Computed values

crystal  space group  system  functional  result
Ge2 Hf1 O8 Sn1  #12  neutral oxygen vacancy (next to 1 Ge, 1 Hf and 1 Sn), calculated in a cell of 36 atoms  DD-RSH-CAM  calculated widest DOS gap near the Fermi level E_F 3.865 eV; calculated HOMO-LUMO gap 3.865 eV
Au1 Na2 Rb3 Sb2  #166  (11-20) facet, 11.5 Å thick film  PET-MAD-S 1.6 (machine-learned potential)  surface energy 0.4 J m-2